Simulation summary

## diamond cubic Si (space group Fd-3m), Pt on Si's site, charge +1, spin 1/2, about C3v symmetry, nucleus: Si with 4 Si at 2.35 to 2.36 Å, 5.88 Å from the atom with the most spin, mean of 3 alike
HSE06 results
net unpaired spin inside the atomic Voronoi polyhedron: 0.010 electrons
atomic s spin population ρs (PAW sphere): 0.001 electrons
local p-channel spin population (PAW-sphere projection): 0.004 electrons